Computed values

| formula | space group | method | result |
|---|---|---|---|
| Hf4P | Pm-3m | M06-SX | cell volume per atom 22.3 Å^3/atom |
| Hf5Zn | P-62m | HSE06 hybrid DFT | average DOS within approximately ±0.2 eV of the Fermi level 0.395 states/eV per atom |
| ReW2S5Te | Cm | rVV10 | cell volume per atom 20.1 Å^3/atom |
| Ir2BaO6 | P-31m | LAK | average DOS within approximately ±0.4 eV of the Fermi level 0.490 states/eV per atom |